{"compound": "CoInO3", "space_group": "P63mc, #186", "method": "r2SCAN+U", "density [g/cm³]": 6.53, "energy above competing phases [meV/atom]": 115}
{"compound": "K2SnSe3", "space_group": "P-1, #2", "method": "r²SCAN", "density [g/cm³]": 3.55, "energy above competing phases [meV/atom]": -9, "cohesive energy [eV/atom]": 3.14, "experiment": "density 3.53 g/cm³ (triclinic, single crystal, calculated from X-ray cell)"}